compound  space group  method  result
Pt2NiGe  I4/mcm  r²SCAN  quadrupole coupling size (Ge) 14.7 MHz; highest NQR line (Ge) 2.45 MHz
HfTi2O6  C2/m  r²SCAN  quadrupole coupling size (Ti) 18.4 MHz; highest NQR line (Ti) 3.76 MHz